Calculated properties

formula	system	method	Pt 5d share of the extra electron's orbital in the relaxed anion [%]	F 2p share of the extra electron's orbital in the relaxed anion [%]	root-mean-square radius of the extra electron's orbital in the relaxed anion [Å]
gaseous PtF2	name: platinum difluoride	ωB97M-V//ωB97X-D3(BJ)	80	20	1.2